{"compound": "α-cristobalite SiO2(101) with 4.9 single silanols per nm²", "system": "band of the O-H stretch of hydrogen-bonded OH bonded to Hf and Si (one mode per cell) at the reacting site after the step O-SiMe3* + HfCl4 → O-HfCl3* + SiMe3Cl (earlier: SiMe3(NMe2) binds at O-H and loses NMe2 as HNMe2), 1.6 nm² cell", "method": "GGA-PBEsol", "remark": "not checked against measurements; the product may have lower forms; rough, from few k-points", "infrared intensity (per cell, summed over both in-plane directions) [km/mol]": 850}
{"compound": "hydrogen-terminated silicon (100)-(2×1) with one hydrogen atom at each end of every dimer", "system": "band of the torsion of CH3 bonded to C (2 modes per cell) at the reacting site after the step Si-H* + Mo(NtBu)2(NMe2)2 → Si-Mo(NtBu)2(NMe2)* + HNMe2, cell covering 1.2 square nanometres", "method": "rev-vdW-DF2", "remark": "not checked against measurements; the product may have lower forms", "infrared intensity (per cell, field normal to the surface) [km/mol]": 0.0}